LAK on r2SCAN geometries gives an O atom (bonded to 1 Ga and 2 Zn; 3.30 Å from the defect) at an O vacancy (charge 0; the missing O was bonded to 1 In and 3 Zn; nearest metals In at 1.4 Å, Zn at 1.7 Å, Zn at 2.1 Å, Zn at 2.4 Å and Ga at 3.7 Å) in amorphous InGaZnO4 (cooled at 270 K/ps) (remark: such values missed their lab check; a learned potential made the glass) a ¹⁷O QCC (C_Q) of 3.13 MHz.